Simulation summary

1. V₃Ga₂N (vanadium gallium nitride) [P4₁32]: AM05 DOS within ~0.4 eV of E_F 0.649 states/eV per atom
2. Y3IrPdAgIn3 [P3], neutral In vacancy, 27-atom cell: OFR2 DOS within ~0.4 eV of E_F 0.567 states/eV per atom
3. HfMoSi [P-62m], (10-10) surface, 6.1 Å film: TASK DOS within ~0.2 eV of E_F 0.670 states/eV per atom
4. B₅N₃P₂ [Imm2], neutral B-site vacancy (VB) (next to 3 N), relative to the pure elements, supercell of 70 atoms: LDA (remark: doubtful: it includes the strain energy of another functional's geometry) formation enthalpy 2.79 eV
5. PbSe2 [Pa-3], (110) surface, 5.1 Å film: HSE06 ionization potential (IP) 5.12 eV
6. Sr2Zn2GeSn [P-6m2]: r²SCAN+rVV10 DOS within ~0.2 eV of E_F 0.237 states/eV per atom
7. GeS2 [P42/nmc], Li substituting for Ge, 1 in 8: rev-vdW-DF2 (remark: doubtful) net spin magnetic moment per cell 0.097 μ_B, largest on-site spin moment 0.009 μ_B
8. ScAgAs₂ (scandium silver arsenide) [P4/nmm], (101) face, slab thickness = 10.7 Å: HSE06 DOS within ~0.2 eV of E_F 0.264 states/eV per atom